Simulation summary

| formula | symmetry | case | expt. | method | result |
|---|---|---|---|---|---|
| OSe5Zn6 | #6 | fixed Zn6S5O cell | - | r2SCAN meta-GGA | lowest optical-branch frequency at the BZ center (negative for an imaginary mode) 27.45 cm-1 |
| In2AlN3 | P-3m1 | at 3 GPa | - | r2SCAN meta-GGA | lowest optical-branch frequency at the BZ center (negative for an imaginary mode) 119.1 cm-1; isotropic average of the lattice thermal conductivity tensor at 300 K 9.894 W m-1 K-1; in-plane (⊥ c) lattice thermal conductivity at 300 K 9.434 W m-1 K-1; lattice contribution to the c-axis thermal conductivity at 300 K 10.81 W m-1 K-1; orientation-averaged phonon thermal conductivity at 300 K for isotopically pure material 9.903 W m-1 K-1 |
| BiCd2O6Sb | #148 | - | - | r2SCAN meta-GGA | lowest optical-branch frequency at the BZ center (negative for an imaginary mode) 71.15 cm-1 |
| KLaTi2O6 | C2/m | -2% uniaxial strain along [010] | - | DFT (PBEsol) | lowest optical-branch frequency at the BZ center (negative for an imaginary mode) 46.37 cm-1; average high-frequency dielectric constant 3.779; n_∞ (orientational average) 1.944 |
| Sc-Cu-Ga compound Sc2CuGa3 | #156 | - | - | MACE-MPA-0 (machine-learned potential) | lowest optical-branch frequency at the BZ center (negative for an imaginary mode) 111.7 cm-1 |
| BrI3K2Sn | #71 | - | - | DFT-LDA | lowest optical-branch frequency at the BZ center (negative for an imaginary mode) -52.12 cm-1 |
| Mo-Co compound MoCo | #123 | fixed MoIr cell | - | MACE-MPA-0 (machine-learned potential) | lowest optical-branch frequency at the BZ center (negative for an imaginary mode) 98.33 cm-1 |
| sodium barium strontium arsenide (Na2BaSrAs2) | #115 | - | - | r2SCAN+D3(BJ) | lowest optical-branch frequency at the BZ center (negative for an imaginary mode) 63.06 cm-1; average high-frequency dielectric constant 5.899; n_∞ (orientational average) 2.429 |
| Au3Zn2Al | Cmmm | at 7.5 GPa | - | HSE06 hybrid DFT | lowest optical-branch frequency at the BZ center (negative for an imaginary mode) 20.70 cm-1 |
| cadmium sulfide (CdS) | #186 | at p = 1.5 GPa | - | r2SCAN meta-GGA | lowest optical-branch frequency at the BZ center (negative for an imaginary mode) 10.17 cm-1 |
| 2H-GaP | - | +1.5% biaxial (11-20) strain at constant perpendicular cell length | unstrained GaP (F-43m): electronic permittivity = 9.11 (300 K), refractive index = 3.31 (visible) | r2SCAN meta-GGA | lowest optical-branch frequency at the BZ center (negative for an imaginary mode) 84.25 cm-1; average high-frequency dielectric constant 9.344; n_∞ (orientational average) 3.057 |
| η-Hf3N2 | #166 | at p = 4.5 GPa | - | PET-MAD-S 1.6 (machine-learned potential) | lowest optical-branch frequency at the BZ center (negative for an imaginary mode) 106.2 cm-1 |